When the initial uptake of trimethylaluminium with no inhibitor on bare W(110) as against amorphous SiO2 with 4.1 × 10¹⁴ OH/cm² (precursor gas at 10 Pa) is calculated with transition-state theory on optB88-vdW//r2SCAN+rVV10 (no better than guessing on published processes) (remark: r2SCAN+rVV10 missed its lab check on sticking probabilities; first steps on ideal surfaces, not a film's selectivity; one patch of a glass that a learned potential made; the slab has a lower form; this approach missed its lab check on selectivity; uptake on W(110) may be too high), the log10 of the uptake rate on W(110) over that on SiO2 (150 °C) is 0.0, the log10 of the uptake rate on W(110) over that on SiO2 (250 °C) is 0.0 and the log10 of the uptake rate on W(110) over that on SiO2 (350 °C) is 0.0.